First-principles data

compound  space group  system  method  remark  result
YbNi2Sn  Fm-3m  -  r²SCAN  -  mean Bader charge (Yb) 1.34 e; mean Bader charge (Ni) -0.57 e; mean Bader charge (Sn) -0.20 e
monoclinic La4OsBr4  C2/c, monoclinic  -  r²SCAN+rVV10  -  field gradient Vzz (Os) 11.2 ×10²¹ V/m²; field gradient's asymmetry (Os) 0.19; quadrupole coupling size (Os) 232 MHz; highest NQR line (Os) 117 MHz
trigonal CsNaBiF6  P-31c, trigonal  -  r²SCAN  -  electron density of states mass 9.6 m_e; effective density of conduction states at 300 K 7.4e+20 per cm³; hole mass 24 m_e; hole density of states mass 16 m_e; effective density of valence states at 300 K 1.6e+21 per cm³
trigonal Bi4SiSe7  P-3m1, trigonal  holes  r²SCAN + SOC  The undoped crystal's own electrons and holes change the coefficient by 10 μV/K or more up to 10¹⁹ per cm³ at 300 K, up to 10²⁰ at 600 K and up to 10²¹ at 900 K, and the second set's often at heavier doping and lower temperature too. Those values, of which some even have their sign reversed, hang on the gap, and on giving electrons and holes the same relaxation time. r2SCAN usually makes a gap too narrow. HSE06 gives these bands a gap of 0.22 eV  Seebeck coefficient at 900 K (doping 1e+20 per cm³) 41 μV/K
trigonal Na2IrAgH6  P-3m1, trigonal  -  r²SCAN  -  field gradient Vzz (Ir) 12.1 ×10²¹ V/m²; field gradient's asymmetry (Ir) 0.00
Bi3Te2S  P-3m1  electrons  r²SCAN + SOC  The undoped crystal's own electrons and holes change the coefficient by 10 μV/K or more up to 10²⁰ per cm³ at 300 K, up to 10²⁰ at 600 K and up to 10²¹ at 900 K, and the second set's often at heavier doping and lower temperature too. Those values, of which some even have their sign reversed, hang on the gap, and on giving electrons and holes the same relaxation time. r2SCAN usually makes a gap too narrow. HSE06 gives these bands a gap of 0.04 eV  highest power factor over relaxation time (with a coefficient of at least 100 microvolt per K, 600 K) 10 ×10¹⁰ W/(m K² s)
cubic Gd3Au3Bi4  I-43d, cubic  -  r²SCAN+rVV10  -  quadrupole coupling size (Au) 1.63 MHz; highest NQR line (Au) 0.835 MHz
trigonal Sr3FeGe2O9  P-3m1, trigonal  -  r²SCAN+U  -  elastic constant (C14) 23.8 GPa